Simulation summary

CuIn2Al3O8 (No. 8), +0.8% equibiaxial strain in (001); SevenNet-l3i5 (machine-learned potential); strain energy 1.036 meV per atom; average in-plane normal stress (+ tensile, − compressive) 1.819 GPa
PdAuPb4 (I422), +1.2% biaxial strain in the (001) plane; DFT (r2SCAN) (remark: doubtful); strain energy 1.721 meV per atom
CrMoN2 (P-3m1), -1.5% biaxial strain in the (0001) plane; PET-MAD-S 1.6 (machine-learned potential); strain energy 7.637 meV per atom; average in-plane normal stress (+ tensile, − compressive) -9.906 GPa
WMoN2 (No. 164), +1% equibiaxial strain in (0001); MACE-MPA-0 (machine-learned potential); strain energy 5.578 meV per atom; average in-plane normal stress (+ tensile, − compressive) 8.675 GPa